First-principles data

## Ca₃YAu₄ in Im-3m, sodium replacing calcium, 1 out of 12
r2SCAN results
average DOS within approximately ±0.4 eV of the Fermi level: 0.602 states/eV per atom